Zr(NEtMe)4 adsorbed on bare W(110), 0.67 intact molecules per nm² by r2SCAN+rVV10 -> shortest adsorbate–surface N–W distance 2.29 Å, largest change in zirconium-nitrogen bond length on adsorption 0.156 Å, largest change in carbon-nitrogen bond length on adsorption 0.028 Å, largest change in carbon-hydrogen bond length on adsorption 0.026 Å